[rev-vdW-DF2 with HSE06 band edges] monoclinic arsenic(III) selenide, Cr substituting for As, Wyckoff site 4e with 3 Se neighbors at an average distance of 2.42 Å, chemical potentials set to those of the pure elements (remark: not checked against measurements): defect formation energy with EF halfway between the VBM and CBM = 0.10 eV, thermodynamically stable charge state at EF = E_VBM + Eg/2 = 0.00 e
[HSE06 hybrid DFT] ordered PbZr0.5Ti0.5O3 (R3m, No. 160), Co interstitial, chemical potentials referenced to the elemental phases (remark: a lower state may be missing; a hybrid suits this metal reservoir poorly; not checked against measurements): defect formation energy with EF halfway between the VBM and CBM = 0.34 eV, thermodynamically stable charge state at EF = E_VBM + Eg/2 = 2 e, formation energy (charge +3, Fermi level at VBM) = -4.89 eV, formation energy (charge +2, Fermi level at VBM) = -3.58 eV, formation energy (charge +1, Fermi level at VBM) = -1.12 eV, formation energy (charge 0, Fermi level at VBM) = 2.15 eV
[r2SCAN with HSE06 band edges] hafnon (hafnium orthosilicate), Cd substituting for Si, chemical potentials referenced to the elemental phases (remark: not converged with the cell's size; not checked against measurements): defect formation energy with EF halfway between the VBM and CBM = 8.64 eV, thermodynamically stable charge state at EF = E_VBM + Eg/2 = -2 e
[HSE06 hybrid DFT] luzonite-type Ga0.75Al0.25As, Mn substituting for Ga, ordered compound, μi set to the pure elements (remark: a hybrid suits this metal reservoir poorly; not checked against measurements): defect formation energy with EF halfway between the VBM and CBM = -0.02 eV, thermodynamically stable charge state at EF = E_VBM + Eg/2 = -1 e, formation energy (charge -1, Fermi level at VBM) = 0.82 eV
[HSE06 hybrid DFT] tetragonal barium titanium oxide (P4mm, No. 99), Ag interstitial, chemical potentials referenced to the elemental phases (remark: the perfect host is probably unstable at 0 K; a lower state may be missing; not checked against measurements): defect formation energy with EF halfway between the VBM and CBM = 4.82 eV, thermodynamically stable charge state at EF = E_VBM + Eg/2 = 2 e, formation energy (charge +3, Fermi level at VBM) = 0.11 eV, formation energy (charge +2, Fermi level at VBM) = 1.47 eV, formation energy (charge +1, Fermi level at VBM) = 3.29 eV
[rev-vdW-DF2 with HSE06 band edges] InAlP2 (P-4m2), Au on In's site, with the pure elements as reservoirs (remark: not checked against measurements): defect formation energy with EF halfway between the VBM and CBM = 1.58 eV, thermodynamically stable charge state at EF = E_VBM + Eg/2 = -1 e
[rev-vdW-DF2 with HSE06 band edges] ordered In0.25Al0.75P (P-43m, No. 215), Na substituting for Al, ordered compound, μi set to the pure elements (remark: not checked against measurements): defect formation energy with EF halfway between the VBM and CBM = 2.96 eV, thermodynamically stable charge state at EF = E_VBM + Eg/2 = -2 e
[rev-vdW-DF2 with HSE06 band edges] cubic lanthanum(III) oxide (Ia-3, No. 206), In substituting for La, site 8a, first shell 6 × O at 2.45 Å on average, μi = μi(elemental) (remark: not checked against measurements): defect formation energy with EF halfway between the VBM and CBM = 5.47 eV, thermodynamically stable charge state at EF = E_VBM + Eg/2 = 0.00 e
[r2SCAN with HSE06 band edges] ordered Ga0.875Al0.125As (F-43m, No. 216), Er substituting for Al, ordered compound, μi set to the pure elements (remark: the guest's 4f shell is frozen; not checked against measurements): defect formation energy with EF halfway between the VBM and CBM = -0.04 eV, thermodynamically stable charge state at EF = E_VBM + Eg/2 = 0.00 e
[r2SCAN+rVV10 with HSE06 band edges] greenockite (cadmium(II) sulfide), Ca substituting for Cd, chemical potentials referenced to the elemental phases (remark: not checked against measurements): defect formation energy with EF halfway between the VBM and CBM = -2.55 eV, thermodynamically stable charge state at EF = E_VBM + Eg/2 = 0.00 e
[r2SCAN with HSE06 band edges] ordered Ga0.25Al0.75P (P-43m, No. 215), Re substituting for Al, ordered compound, μi set to the pure elements (remark: not checked against measurements): defect formation energy with EF halfway between the VBM and CBM = 3.31 eV, thermodynamically stable charge state at EF = E_VBM + Eg/2 = 0.00 e
[r2SCAN with HSE06 band edges] Ta3N5 (Cmcm), Re on Ta's site, on the 8f site with 6 N neighbours at a mean 2.09 Å, with the pure elements as reservoirs (remark: not checked against measurements): defect formation energy with EF halfway between the VBM and CBM = 3.62 eV, thermodynamically stable charge state at EF = E_VBM + Eg/2 = 2 e
[r2SCAN with HSE06 band edges] zirconium orthosilicate (I41/amd, No. 141), Ca substituting for Zr, chemical potentials referenced to the elemental phases (remark: not checked against measurements): defect formation energy with EF halfway between the VBM and CBM = 3.58 eV, thermodynamically stable charge state at EF = E_VBM + Eg/2 = -2 e
[r2SCAN+rVV10 with HSE06 band edges] ordered Ga0.5Al0.5Sb (P-4m2, No. 115), Nb substituting for Al, ordered compound, μi set to the pure elements (remark: not checked against measurements): defect formation energy with EF halfway between the VBM and CBM = 2.16 eV, thermodynamically stable charge state at EF = E_VBM + Eg/2 = 0.00 e
[r2SCAN+rVV10 with HSE06 band edges] stibnite antimony(III) sulfide, Ga substituting for Sb, Wyckoff 4c, CN = 5 (S), d_avg = 2.70 Å, μi = μi(elemental phase) (remark: not checked against measurements): defect formation energy with EF halfway between the VBM and CBM = -0.47 eV, thermodynamically stable charge state at EF = E_VBM + Eg/2 = 0.00 e
[rev-vdW-DF2 with HSE06 band edges] rhombohedral Bi2Se3 (R-3m), Ag on Bi's site, with the pure elements as reservoirs (remark: not checked against measurements): defect formation energy with EF halfway between the VBM and CBM = 1.46 eV, thermodynamically stable charge state at EF = E_VBM + Eg/2 = -2 e